Computed values

| Compound | Symmetry | Functional | Result |
|---|---|---|---|
| orthorhombic RhSr<sub>2</sub>Zn<sub>3</sub> | Pmm2, #25 | r2SCAN meta-GGA | elastic constant (C11) 58.3 GPa; elastic constant (C12) 30.5 GPa; elastic constant (C13) 26.4 GPa; elastic constant (C22) 86.5 GPa; elastic constant (C23) 46.4 GPa; elastic constant (C33) 88.3 GPa |
| monoclinic La<sub>6</sub>SnTe<sub>5</sub> | C2/m, #12 | r2SCAN+rVV10 | elastic constant (C11) 96.0 GPa; elastic constant (C12) 30.6 GPa; elastic constant (C13) 47.5 GPa; elastic constant (C22) 95.6 GPa; elastic constant (C23) 47.6 GPa; elastic constant (C33) 78.3 GPa |
| Mg4VN4 | P-1 | r2SCAN meta-GGA | elastic constant (C24) -7.3 GPa; elastic constant (C25) -3.0 GPa; elastic constant (C26) -6.1 GPa; elastic constant (C34) 5.8 GPa; elastic constant (C35) -2.8 GPa; elastic constant (C36) 22.9 GPa |
| tetragonal ordered BaPd<sub>2</sub>Sn<sub>0.5</sub>Ge<sub>1.5</sub> | P-4m2, #115 | r2SCAN meta-GGA | elastic constant (C11) 125 GPa; elastic constant (C12) 46.5 GPa; elastic constant (C13) 70.5 GPa; elastic constant (C33) 96.4 GPa; elastic constant (C44) 33.8 GPa; elastic constant (C66) 18.1 GPa |